DFT results

oxidation of the Si-Si linkage in SiH₂(SiH₃)-SiH₃ (a molecular model of silicon) in aqueous media with H₂O₂ as the oxidant, 4 further explicit waters, etchant at 1 mol/L, multistep oxidation by r2SCAN-D4/SMD//B3LYP-D4 (remark: this method missed its lab check; the change with temperature is unreliable) → log10 of the Eyring rate per bond in s⁻¹ (80 °C, 1 mol/L of etchant) -1.2
the aqueous oxidation of the Si-Si bond of SiH(OH)-Si on an edge of a ten-atom cage cut from silicon and capped with H, as on a (100) face (a cluster model of silicon) by H2O2 with HF, 3 further explicit waters, etchant at 1 mol/L, its parts already together, multistep oxidation by ωB97M-V/C-PCM//B3LYP-D4 (remark: this method missed its lab check; the change with temperature is unreliable) → log10 of the Eyring rate per bond in s⁻¹ (80 °C, 1 mol/L of preassociated etchant) 0.3
aqueous Si(CH₃)₃-NHSiH₃ + H₂PO₄⁻ reaction (Si–N cleavage, SiCN cluster model), 3 further explicit waters, etchant at 1 mol/L, direct path with no adduct by LC-ωPBE-D3(BJ)/SMD//B3LYP-D4 (remark: this method missed its lab check; the change with temperature is unreliable; ωB97M-V's Si-N barriers are far below those from measured etch rates) → log10 of the Eyring rate per bond in s⁻¹ (80 °C, 1 mol/L of etchant) -1.0, log10 of the Eyring rate per bond in s⁻¹ (160 °C, 1 mol/L of etchant) -0.2
aqueous cleavage of the Ga-O bond of Ga(OH)2(H2O)-OSn(OH)3 (a cluster model of an oxide of In, Ga, Zn or Sn, such as IGZO or ITO) by oxalic acid, 3 further explicit waters, etchant at 1 mol/L, a path on which the metal first binds the new group by LC-ωPBE-D3(BJ)/SMD//B3LYP-D4 (remark: this method missed its lab check; the change with temperature is unreliable; the metal has fewer neighbors than in many solids, so may react far more easily than its film; the metal may hold too few waters; ωB97M-V's barriers on metals are below measured ones; forms with a further bridge, which can be much lower, were left out) → log10 of the Eyring rate per bond in s⁻¹ (80 °C, 1 mol/L of etchant) 5.2
the aqueous cleavage of the Mo-O bond of MoO2(OH)-OMoO2OH (a cluster model of MoO3) by two HF, 3 further explicit waters, etchant at 1 mol/L, its parts already together, a path on which the metal first binds the new group by PBE0-D3(BJ)/SMD//B3LYP-D4 (remark: this method missed its lab check; the change with temperature is unreliable; a lower path may exist; the metal has fewer neighbors than in many solids, so may react far more easily than its film; the metal may hold too few waters; ωB97M-V's barriers on metals are below measured ones; forms with a further bridge, which can be much lower, were left out) → log10 of the Eyring rate per bond in s⁻¹ (80 °C, 1 mol/L of preassociated etchant) 6.1
the aqueous cleavage of the Si-Sb bond of SiH2(OH)-SbH2 (a cluster model of antimony-doped silicon) by acid hydrolysis with H3O⁺, 3 further explicit waters, etchant at 1 mol/L, associative path by LC-ωPBE-D3(BJ)/SMD//B3LYP-D4 (remark: this method missed its lab check; the change with temperature is unreliable; probably too high, as the hydronium must stay beside the bond) → log10 of the Eyring rate per bond in s⁻¹ (80 °C, 1 mol/L of etchant) -3.4, log10 of the Eyring rate per bond in s⁻¹ (160 °C, 1 mol/L of etchant) -2.2
Ge–Ge bond cleavage in the SiGe cluster model Ge(SiH₃)₂(OH)-GeH₃ by OH⁻ in aqueous solution, 3 further explicit waters, etchant at 1 mol/L, associative path by r2SCAN-D4/SMD//B3LYP-D4 (remark: this method missed its lab check; the change with temperature is unreliable; ωB97M-V's barriers for Ge and SiGe are far above those from measured etch rates) → log10 of the Eyring rate per bond in s⁻¹ (80 °C, 1 mol/L of etchant) 1.1
HF₂⁻-induced splitting of the Hf–N bond in the oxidized hafnium nitride surface model Hf(OH)₃-NHHf(OH)₃ under aqueous conditions, 3 further explicit waters, etchant at 1 mol/L, a path on which the metal first binds the new group by ωB97M-V/C-PCM//B3LYP-D4 (remark: this method missed its lab check; the change with temperature is unreliable; rough, as its top isn't a saddle; the metal has fewer neighbors than in many solids, so may react far more easily than its film; the metal may hold too few waters; ωB97M-V's barriers on metals are below measured ones; forms with a further bridge, which can be much lower, were left out) → log10 of the Eyring rate per bond in s⁻¹ (80 °C, 1 mol/L of etchant) 3.3
HF₂⁻-induced Si–N bond scission at the SiF₂-NH unit of the silicon nitride model ring SiF₂NH(SiH₂NH) in water, 3 further explicit waters, etchant at 1 mol/L, associative path by LC-ωPBE-D3(BJ)/SMD//B3LYP-D4 (remark: this method missed its lab check; the change with temperature is unreliable; rough, as its top isn't a saddle; ωB97M-V's Si-N barriers are far below those from measured etch rates) → log10 of the Eyring rate per bond in s⁻¹ (80 °C, 1 mol/L of etchant) 6.7
water-induced Si–F scission in Si(OH)₃-F under aqueous conditions, 1 further explicit water, in pure water, associative path by r2SCAN-D4/SMD//B3LYP-D4 (remark: this method missed its lab check; the change with temperature is unreliable) → log10 of the Eyring rate per bond in s⁻¹ (80 °C, in pure water) -1.3, log10 of the Eyring rate per bond in s⁻¹ (160 °C, in pure water) -0.2
aqueous reaction of water with the SiO₂ model cluster Si(OH)₂F-OSi(OH)₃ that breaks the Si–O bond, 4 further explicit waters, in pure water, associative path by PBE0-D3(BJ)/SMD//B3LYP-D4 (remark: this method missed its lab check; the change with temperature is unreliable) → log10 of the Eyring rate per bond in s⁻¹ (80 °C, in pure water) 3.5, log10 of the Eyring rate per bond in s⁻¹ (160 °C, in pure water) 3.2
germanium Ge-Ge bond oxidation (aqueous, oxidizer H₂O₂, cluster model GeH₂(GeH₃)-GeH₃), 4 further explicit waters, etchant at 1 mol/L, one-step oxidation by r2SCAN-D4/SMD//B3LYP-D4 (remark: this method missed its lab check; the change with temperature is unreliable; another saddle is lower in this method; ωB97M-V's barriers for Ge and SiGe are far above those from measured etch rates) → log10 of the Eyring rate per bond in s⁻¹ (80 °C, 1 mol/L of etchant) -7.8